Compound & Symmetry & Functional & Imaginary dielectric function ε$_2$ (interband only) at 3 eV & Imaginary dielectric function ε$_2$ (interband only) at 5 eV \\
\hline
FeNiSiV & F$\bar{4}$3m & DFT (r2SCAN) & 21 & 10 \\